Calculated properties

Task: estimate the PET-OMat-S (machine-learned potential) result for the (110) surface of W5Re2 (C2/m) (4.3 Å film).
Answer: surface formation energy 3.07 J/m^2

Task: estimate the SevenNet-0+D3(BJ) (machine-learned potential) result for the O2 Pt1 Rb3 (100) surface (P42/mnm) (6.5 Å thin film).
Answer: surface formation energy 0.43 J/m^2

Q: What does PBE give for the O2 Pb1 Sn1 (110) surface (Imma) (3.9 Å thin film)?
A: The surface formation energy is 0.32 J/m^2.

Q: What does SevenNet-l3i5 (machine-learned potential) give for the MnP-type NiSi (001) surface (Pnma) (11.0 Å thin film)?
A: The surface formation energy is 1.69 J/m^2.

Task: estimate the PBE result for the β-SbO2 (001) surface (11.7 Å thin film) (remark: doubtful: it includes the strain energy of another functional's geometry).
Answer: surface formation energy 1.28 J/m^2

Task: estimate the SevenNet-l3i5 (machine-learned potential) result for the D019 Ni3Sn (0001) surface (8.5 Å thin film).
Answer: surface formation energy 1.30 J/m^2

Q: What does SevenNet-0 (machine-learned potential) give for the Ag1 Al2 Cu1 (11-20) surface (R3m) (7.2 Å thin film)?
A: The surface formation energy is 0.93 J/m^2.

Task: estimate the r2SCAN result for the Ag1 Co1 Sn2 (010) surface (Pmn21) (6.9 Å thin film) (remark: doubtful: it includes the strain energy of another functional's geometry).
Answer: surface formation energy 0.66 J/m^2

Q: What does r2SCAN give for the (11-20) surface of PbSiGe2 (P3m1) (8.3 Å film) (remark: doubtful: it includes the strain energy of another functional's geometry)?
A: The surface formation energy is 0.71 J/m^2.

Q: What does PBE give for the In2 Ni3 Sb2 (001) surface (C2/m) (5.1 Å thin film)?
A: The surface formation energy is 0.75 J/m^2.

Q: What does PBE give for the rock-salt LaSb (110) surface (Fm-3m) (4.6 Å thin film) (remark: doubtful: it includes the strain energy of another functional's geometry)?
A: The surface formation energy is 0.79 J/m^2.

Q: What does LDA give for the In1 Sc2 (10-10) surface (P63/mmc) (8.6 Å thin film) (remark: doubtful: it includes the strain energy of another functional's geometry)?
A: The surface formation energy is 1.54 J/m^2.

Q: What does PBEsol give for the (100) surface of InGaS2 (Pmn21) (5.7 Å film)?
A: The surface formation energy is 0.69 J/m^2.

Task: estimate the EAM (force field) result for the hcp Fe (10-10) surface (P63/mmc) (8.5 Å thin film) (remark: doubtful: this method may have relaxed the cell to another structure than the given one).
Answer: surface formation energy 1.14 J/m^2
Experimentally, Fe (phase not stated) has a mean surface energy of 1.95 J/m² (crystal-vapour).

Task: estimate the PET-OMat-S (machine-learned potential) result for the B2 Ir2 Zn1 (101) surface (I4/mmm) (5.8 Å thin film).
Answer: surface formation energy 1.81 J/m^2

Task: estimate the PBEsol result for the N2 Ta1 W1 (100) surface (Imm2) (5.8 Å thin film) (remark: doubtful: it includes the strain energy of another functional's geometry).
Answer: surface formation energy 2.85 J/m^2

Q: What does PBE give for the (0001) surface of hcp Mg (P63/mmc) (15.4 Å film) (remark: doubtful: it includes the strain energy of another functional's geometry)?
A: The surface formation energy is 0.51 J/m^2.
In the lab, Mg (P63/mmc) shows a mean surface energy of 0.79 J/m².

Q: What does PET-OMat-S+D3(BJ) (machine-learned potential) give for the (001) surface of SiS2 (Pa-3) (8.5 Å film) (remark: doubtful: the cells may differ in a second way, such as a distortion that only some of them made, so their differences needn't come from the stated change)?
A: The surface formation energy is -0.70 J/m^2.

Q: What does PBE give for the (11-20) surface of TlIn2P3 (P3m1) (4.2 Å film) (remark: doubtful: it includes the strain energy of another functional's geometry)?
A: The surface formation energy is 0.45 J/m^2.

Task: estimate the PET-OMAD-S (machine-learned potential) result for the Te4 Zr5 (110) surface (I4/m) (22.8 Å thin film).
Answer: surface formation energy 0.59 J/m^2

Q: What does PET-OMat-S (machine-learned potential) give for the Au1 Pd1 Zn2 (110) surface (Fm-3m) (6.6 Å thin film)?
A: The surface formation energy is 0.83 J/m^2.

Task: estimate the PBEsol result for the Hf1 O1 S1 (001) surface (P213) (5.6 Å thin film).
Answer: surface formation energy 1.38 J/m^2

Task: estimate the PBE result for the tetragonal Pt2Si (100) surface (9.9 Å thin film).
Answer: surface formation energy 1.51 J/m^2

Q: What does PBEsol give for the orthorhombic WP2 (010) surface (22.4 Å thin film) (remark: doubtful: it includes the strain energy of another functional's geometry)?
A: The surface formation energy is 1.70 J/m^2.

Q: What does PBE give for the Mo2 Nb1 (10-10) surface (P-3m1) (10.5 Å thin film) (remark: doubtful: it includes the strain energy of another functional's geometry)?
A: The surface formation energy is 2.51 J/m^2.

Task: estimate the PBE result for the Ag1 Ge1 Li2 (0001) surface (R-3m) (14.4 Å thin film).
Answer: surface formation energy 0.49 J/m^2

Task: estimate the r²SCAN+rVV10+SOC result for the (11-20) surface of SrPbCl4 (R-3m) (10.0 Å film) (remark: doubtful: it includes the strain energy of another functional's geometry).
Answer: surface formation energy 0.32 J/m^2

Task: estimate the MACE-MPA-0 (machine-learned potential) result for the (110) surface of BN (F-43m) (9.0 Å film).
Answer: surface formation energy 2.88 J/m^2

Q: What does MACE-MPA-0 (machine-learned potential) give for the (10-10) surface of PdNi2 (P-3m1) (11.4 Å film)?
A: The surface formation energy is 1.82 J/m^2.

Task: estimate the PBE result for the Cd2 Mg1 O6 Zn3 (100) surface (C2) (15.2 Å thin film).
Answer: surface formation energy 0.78 J/m^2

Q: What does PET-OMAD-S (machine-learned potential) give for the Mo2 Ta3 W1 (010) surface (Amm2) (9.6 Å thin film)?
A: The surface formation energy is 3.41 J/m^2.

Task: estimate the PBE result for the Hf1 O2 (001) surface (Pbca) (10.2 Å thin film).
Answer: surface formation energy 1.58 J/m^2